* Ti₃Mg₂O₈ (P6₃mc), uniaxially strained by +0.75% along [0001]: PBEsol theoretical band gap 2.8 eV
* ordered ZnSe₀.₅S₀.₅ (P6₃mc): MS2 volume 21 Å³/atom